Compound & Symmetry & System & Functional & Remark & Result \\
\hline
In3SbTe2 & P-3m1 & - & r2SCAN meta-GGA & - & V/N 29.4 A^3/atom \\
Hf₂SrN₃ & #164 & - & r2SCAN+rVV10 & - & spectral width of the transparent region above the lowest plasmon frequency 0.00 eV; width of the spectral range with hyperbolic behavior 0.00 eV; chroma C* 39; lightness L* 37; redness (a*) 35; CIE b* -16 \\
Bi₃LaO₄S₂ & #6 & - & DFT (PBEsol) & - & calculated density 8.31 g/cc \\
Pb₂BaAs₂ & #166 & - & r2SCAN+rVV10 & - & calculated density 7.36 g/cc; energy relative to the most stable decomposition products -93 meV atom⁻¹; cohesive energy per atom 3.61 eV atom⁻¹; electronic DOS g(EF) 0.00 per eV per atom \\
Y₂O₆ & #167 & - & r2SCAN+rVV10 & - & net magnetization 0.00 Bohr magnetons per atom \\
Sc₂KAsTe₂ & #164 & - & r2SCAN meta-GGA & - & formation energy per atom -1.48 eV atom⁻¹ \\
LaMgO(BO3) & Pnma & - & HSE06 hybrid DFT & - & net magnetization 0.00 Bohr magnetons per atom \\
Hg₃Ge₃Si₅O₁₇ & #1 & - & r2SCAN meta-GGA & - & theoretical Kane energy at the minimum direct band gap 4.25 eV \\
Li4Mg2ON2 & R3m & - & an independent-particle absorption spectrum (r2SCAN+rVV10, shifted to HSE06's gap) & - & optical anisotropy Δn (589 nm) 0.082; index of refraction n for 589 nm light 2.08; theoretical absorption onset relative to the band gap 0.12 eV \\
ZnPtSb & #216 & - & r2SCAN meta-GGA & - & formation energy per atom -0.47 eV atom⁻¹ \\
VBr3 & R-3 & - & r2SCAN+rVV10 & - & average electron effective mass 10.23 m₀ \\
AgBa₂LiO₄ & #139 & - & r2SCAN+rVV10 & - & calculated density 5.96 g/cc; energy relative to the most stable decomposition products 30 meV atom⁻¹; cohesive energy per atom 4.54 eV atom⁻¹ \\
cubic perovskite MgAgF₃ & #221 & - & r2SCAN meta-GGA & - & theoretical energy gap 2.70 eV \\
Al₇Li & #225 & - & linear response in PBEsol & - & electron-phonon coupling parameter λel-ph 0.42 \\
MgLiN & #166 & gap: HSE06, wavelength: 589, thickness: 500 & r2SCAN with independent particles and HSE06's gap & - & high-frequency dielectric constant ε∞ in the independent-particle approximation 4.46 \\
delafossite ScCuO₂ & #166 & - & r2SCAN+rVV10 & - & Sc quadrupolar asymmetry parameter ηQ 0.00; nuclear quadrupole coupling constant of ⁴⁵Sc 19.90 MHz \\
TiBr₂F₂ & #139 & - & HSE06 hybrid DFT & - & theoretical energy gap 1.80 eV \\
LiW2N4H3 & R3m & - & vdW-DF3-opt2 & - & net magnetization 0.00 Bohr magnetons per atom \\
CuScTe2 & P3m1 & temperature: 300 & self-consistent phonons (a learned potential corrected by r2SCAN, on DFT's structure as the potential relaxed it when warm) & - & lowest static mode wavenumber in the superlattice at 300 K from SCPH using an r2SCAN-corrected machine-learned force field 33 cm⁻¹; static ω of the softest cell-doubling phonon (T = 300 K, SCPH, r²SCAN-corrected ML potential) 33 cm⁻¹; static SCPH frequency of the lowest zone-center optical mode at 300 K using an r2SCAN-corrected MLIP 66 cm⁻¹; lowest optical ω_static(Γ), if polar (SCPH, 300 K, r2SCAN-corrected MLP) 66 cm⁻¹; anharmonicity measure σ at 300 K from SCPH with an r2SCAN-corrected potential 0.31; SCPH atomic volume at 300 K using an r2SCAN-corrected potential 26.30 A^3/atom \\
ScRbSe₂ & #166 & - & r2SCAN+rVV10 & - & static dielectric constant κ 13.1 \\
Cu2Ge3As4 & I-4m2 & - & a learned potential, Reuss's bound at 300 K, on a structure that the potential relaxed and DFT didn't & - & bulk modulus in the Reuss approximation at 300 K computed with a machine-learned force field 74.2 GPa \\
TbK₃Cl₆ & #146 & - & r2SCAN meta-GGA & - & V/N 32.9 A^3/atom \\
CdGeO₃ perovskite & - & - & r2SCAN meta-GGA & - & net magnetization 0.00 Bohr magnetons per atom \\
WLiNaO₄ & #63 & - & r2SCAN meta-GGA & without LO-TO splitting & highest optical phonon frequency at Γ 946 cm⁻¹ \\